Calculated properties

At the GGA-PBE level, Al4PAs2Sb in Pmm2 shows a volume of 24.3 Å³ per atom.
According to r²SCAN, a (010) slab of V2TaMoC4 in C2/m (4.5 Å film) has a surface energy of 3.22 J/m².